Computed values

[HSE06] LiCo2O4 (space group I41/amd): total magnetic moment per atom = 0.14 Bohr magnetons per atom
[HSE06] Cs2PtH6 (space group Fm-3m): computed bandgap = 4.89 eV
[r2SCAN+U fit to orders] CoMn2O6 (space group P42/mnm), transition: Curie: Curie-Weiss temperature from energy mapping = -212 K
[r²SCAN] Li6BN3 (space group R-3m): formation energy from the elements = -0.69 eV atom⁻¹